KLaS2Se2Si [P21, monoclinic] by MACE-MPA-0 (machine-learned potential) -> heat of formation -1.40 eV/atom
CoIr2Nb [Cmcm, orthorhombic] by MACE-MPA-0 (machine-learned potential) -> heat of formation -0.43 eV/atom